First-principles data

α-gallium(III) oxide, O-site N (N_O), q = +5, N relaxed into a vacancy–N_i-like complex, phonon–electron scattering omitted, n_def = 1 × 10^20 cm^-3, directional avg. / HSE06 (partly with r2SCAN force constants) + T-matrix and Boltzmann transport (remark: the same calculation in r2SCAN missed its lab check on dopants that give free carriers; the defect's scattering is probably a little low) / lattice thermal conductivity suppression (1 − κ_L/κ_L,0) at 300 K: 36 % / extra thermal resistivity at T = 300 K: 38 m K/kW
4H-silicon carbide (P63mc, hexagonal), complex formed by Si-site Al and O at an interstitial site (Al_Si–O_i), 4H polytype, charge 0, Cs symmetry, local vibrational mode: the highest of 2, mainly a stretch of C-O / PBEsol at r2SCAN's lattice / harmonic wavenumber ν̃: 1226 1/cm